Computed values

amorphous InGaZnO4 with 6.9 OH/nm², band of the O-H stretch of OH bonded to Ga (one mode per cell) at the reacting site before the step O-H* + HfCl4 → O-HfCl3* + HCl, A_cell = 1.2 nm²; rev-vdW-DF2 (remark: not checked against measurements; one small patch, and a learned potential made the glass); infrared intensity per cell for polarization perpendicular to the surface: 3.6 km/mol
HfO2 (Pca2_1), pair made of H in an interstitial position and a La dopant on a Hf site, charge -1, spin 1/2, about C1 symmetry, nucleus: La with 8 O at 2.26 to 3.02 Å and 1 H at 2.34 Å, part of the defect, 2.34 Å from the atom with the most spin; r2SCAN on HSE06 geometries (remark: this charge is never the stable one; the electron may be partly the host's own; the isotropic part lacks core polarization); isotropic hyperfine constant a_iso of ¹³⁹La: -6.17 MHz; anisotropic ¹³⁹La hyperfine coupling constant b (A∥ = a + 2b): 4.49 MHz
H_i in a-In-Ti-O (In:Ti = 5:1), N = 155 atoms, sample 1, EF − E_CBM = 0, with respect to ½H2; HSE06 hybrid DFT (remark: a learned potential made the glass; not checked against measurements); defect formation energy at the lowest-energy site, q = +1: -1.33 eV; minimum formation energy across sites in the -1 charge state, excluding non-hydride configurations at -1: 0.48 eV
one Cl atom replacing one O atom in amorphous In-Ga oxide (In:Ga atomic ratio 1:2), at an O site originally bonded to Ga at 1.79 Å, Ga at 1.83 Å; DD-PBE0 (remark: a learned potential made the glass; not checked against measurements; one site in one model); Fermi level, counted upwards from the conduction band minimum, at which the ion takes two electrons and parts into a neutral O vacancy and a distant ion (charge +1): -0.61 eV
Al_Mg-doped MgZnO2 (Pmc21) at 12.5% site fraction, 2.6×10²¹ Al/cm³, long-range-ordered alloy, regularly spaced neutral dopants, constrained to the pristine r2SCAN cell, no SO coupling; TASK on r2SCAN geometries (remark: not checked against measurements); n/ND: 1
α-cristobalite SiO2(101) surface with 4.9 single silanol groups per nm², S atom (in HNiS; bonded to H and Ni; accepting an H bond from O) of the adsorbed product of the step O-Ni(C5H5)* + H2S → O-Ni(SH)* + CpH (earlier: NiCp2 binds at O-H and loses Cp as CpH), 0.61 nm⁻² coverage; PBEsol ΔSCF on r2SCAN+rVV10 geometries (remark: its lab check passed, but had no case like this; the product may have lower forms); S 2p3/2 binding energy (referenced to the vacuum level of the adsorbate-free surface, calibrated to one measured line): 168.58 eV
SiH2Cl2* → SiH2Cl* + Cl* on Ni-precovered, Si-terminated NiSi2(111) (15.6 Ni/nm²), lateral cell area: 1.15 nm²; rev-vdW-DF2; stretched Si-Cl bond length in the TS geometry (bond breaking): 2.65 Å; magnitude of the TS imaginary frequency with the slab atoms held fixed: 117 1/cm; Bader charge on the adsorbate in the transition state (net): -0.35 e; ZPVE correction to the forward barrier height: -0.02 eV
gaseous La(allyl)3, name: tris(allyl)lanthanum; G0W0@ωB97X-D3(BJ)//ωB97X-D3(BJ) (remark: not checked against measurements); binding energy of occupied level 7 counted down from the HOMO, degenerate levels counted once: 14.4 eV; binding energy of occupied level 8 counted down from the HOMO, degenerate levels counted once: 15.8 eV; binding energy of occupied level 9 counted down from the HOMO, degenerate levels counted once: 18.2 eV; binding energy of occupied level 10 counted down from the HOMO, degenerate levels counted once: 21.1 eV; binding energy of occupied level 11 counted down from the HOMO, degenerate levels counted once: 23.5 eV; binding energy of occupied level 12 counted down from the HOMO, degenerate levels counted once: 24.2 eV
decomposition of surface-bound MoO2F2 to surface-bound MoOF2 and O on Mo(110) with 10.7 coadsorbed Si atoms per nm², lateral cell area: 1.12 nm²; RPBE//rev-vdW-DF2 (remark: the barrier may be too high, as the path starts above the reactants' lowest state); saddle-point energy with respect to the gaseous reactant: -0.01 eV
interstitial H near the interface of Al2O3 on Ge(001), 2.2 Å into the Ge from interface 2, the lower (001) face of Ge against Al2O3, bonded to 1 O at charge +1, bonded to 1 Ge at charge -1; r2SCAN meta-GGA (remark: one site in one model; a metastable level in HSE06; the same calculation in HSE06 missed its lab check); ε(0/-1) − E_VBM, Ge: 0.16 eV
bixbyite O3Y2, Sb dopant on an Y site, charge +1, spin 1/2, on the Y site with 6 O at a mean 2.28 Å, about C3 symmetry, nucleus: Y with 6 O at 2.23 to 2.40 Å, 3.52 Å from the atom with the most spin, mean of 3 alike; HSE06 hybrid DFT (remark: this charge is never the stable one; the isotropic part lacks core polarization); smallest-magnitude principal value of the ⁸⁹Y hyperfine tensor: -1.67 MHz; yttrium-89 principal hyperfine coupling of intermediate magnitude: -1.79 MHz; ⁸⁹Y HFC principal value (largest in magnitude): -2.21 MHz
InAs (F-43m), under a constant hydrostatic tension of 2 GPa, in tension along [111], other stresses relaxed, stress and strain counted from the hydrostatic state; RPBE; true tensile stress σ at ε = 12.5%: 5.05 GPa; true tensile stress σ at ε = 13.8%: 4.90 GPa; true tensile stress σ at ε = 15%: 4.61 GPa
bare Ir(111) surface, reaction WF6 → WF5* + F* (dissociative adsorption), lateral cell area of 1.02 nm²; RPBE//r2SCAN+rVV10 (remark: not checked against measurements); adsorption energy before reaction, E(adsorbed) − E(separated): 0.34 eV; reaction energy with the separated reactants as the zero of energy, to the product: 1.73 eV; best-site reaction energy, separated reactants to product (best of the sites found): 1.57 eV
gaseous SbCl2(SMe2), name: dichloro(dimethyl sulfide)antimony; ωB97M-V//ωB97X-D3(BJ) (remark: not checked against measurements; a ground state's spin is unsure); adiabatic EA (anion relaxes to weakly associated fragments): 1.91 eV
hexagonal La2O3, Ni dopant on a La site, charge 0, spin 3/2, about C3v symmetry, nucleus: O with 1 Ni at 1.94 Å and 3 La at 2.35 Å, 1.94 Å from the atom with the most spin; PBEsol on HSE06 geometries; isotropic ¹⁷O HFCC: -14.8 MHz; electron–nuclear dipolar coupling constant T for ¹⁷O (A∥ = A_iso + 2T): -9.18 MHz; ¹⁷O quadrupolar coupling constant CQ: -4.70 MHz; atomic spin population (Voronoi partitioning): 0.198 electrons
2×1-reconstructed silicon (100) surface with each dimer capped by one NH2 and one H, every NH2 at the same end along the row, reaction N-H* + SiH2(NEt2)2 → N-SiH2(NEt2)* + HNEt2 (first ligand exchange), lateral cell size 1.18 nm²; r2SCAN+rVV10 (remark: its k-points omit Γ, so the gap may be too wide); E_HOMO (slab, vs. vacuum, before reaction): -4.53 eV; pre-reaction slab LUMO (vs. vacuum): -3.01 eV; E_HOMO (slab, vs. vacuum, after reaction, any gas product removed): -4.70 eV; post-reaction slab LUMO (vs. vacuum, any volatile product removed): -3.15 eV
the reaction SiHCl3* → SiCl3* + H* on Si-terminated TaSi2(10-12) precovered with 7.9 Cl per nm², 1.53 nm² cell; rev-vdW-DF2 (remark: this method missed its lab check on clean surfaces' barriers; the surface itself rearranges; counts from the reactant's rearranged layer; the top may be too high, as its layer is in a higher form than the reactant's; may include a further rebuilding of the surface); saddle-point energy with respect to the gaseous reactant: 1.21 eV
Si2Ti (Cmcm), boron trapped by the silicon vacancy, the lowest of the inequivalent Si sites, B next to 2 Si and 6 Ti, including the vacancy's formation, B taken from α-rhombohedral B, removed Si referred to the pure element; PBEsol on rescaled r2SCAN geometries (remark: not checked against measurements); E_sol (no ZPE): 0.57 eV
amorphous InGaZnO_x (In/Ga/Zn molar ratio 1/1/4), O atom (bonded to 1 In, 1 Ga and 1 Zn; 3.37 Å from the defect) at an O vacancy (charge +2; the missing O was bonded to 4 Zn; nearest metals Zn at 1.9 Å, Zn at 2.0 Å, Zn at 2.2 Å, Zn at 2.5 Å and Zn at 3.4 Å); HSE06 on r2SCAN geometries (remark: such values missed their lab check; a learned potential made the glass; includes a lasting rearrangement of the glass); electric quadrupole coupling constant C_Q of the O-17 nucleus: 6.15 MHz
hydroxyl-covered (0001) face of alpha-Al2O3 bearing 15.3 bridged OH groups per square nanometre, surface O atom (bonded to H and 2 Al, and to Al of the adsorbate; donating 2 H bonds to O; 0.1 Å above the adsorbate-free surface's top heavy atom) beside the adsorbed product of the step O-H* + AlH3(NEtMe2) → O-AlH2(NEtMe2)* + H2, 0.73 nm⁻² coverage; PBEsol ΔSCF on r2SCAN+rVV10 geometries (remark: its lab check passed, but had no case like this; the product may have lower forms); O 1s binding energy (referenced to the vacuum level of the adsorbate-free surface, calibrated to one measured line): 535.97 eV; O 1s binding energy shift relative to the substrate peak: 1.63 eV
H/Ge(111) at a coverage of one H on every top-layer Ge atom, etch step (*Ge)GeF3 + HCl(g) → *GeH + GeClF3(g) (HCl breaking the last Ge-Ge back bond; once the site has reacted with 2 HF), 1.25 nm² slab model; r2SCAN+rVV10 (remark: may include the relief of strain in an etched pit); change in zero-point energy from isolated reactants to isolated products: 0.04 eV
HfO4Zr (Pc), pair made of an Y dopant on a Hf site and a N dopant on an O site, ordered alloy, ground-state structure in each charge state; r2SCAN meta-GGA (remark: the supercell may bias an open shell's anisotropy; not checked against measurements); minimum eigenvalue of the elastic dipole tensor P(q = +3), electron chemical potential at the VBM (positive for a defect that expands the host): 14.7 eV; elastic dipole tensor, middle principal component, q = +3, EF at VBM, positive if the defect expands the lattice: 19.8 eV; highest elastic dipole principal value for the defect with charge +3, Fermi level at the top of the valence band (expansion positive): 24.3 eV
α-quartz GeO2 (P3_121), Si dopant on a Ge site, charge 0, C2 symmetry, local vibrational mode: the highest of 10; PBEsol at r2SCAN's lattice (remark: its lab check passed, but had no case like this; may lie within the host's longitudinal optical band); ω_harm: 999 1/cm
HfSiO4 (I41/amd), Ti on Hf's site, charge -1, spin 1/2, about D2d symmetry, nucleus: Si with 4 O at 1.61 to 1.63 Å, 2.97 Å from the atom with the most spin, mean of 2 alike; r2SCAN on HSE06 geometries; atomic spin population (Voronoi partitioning): 0.000 electrons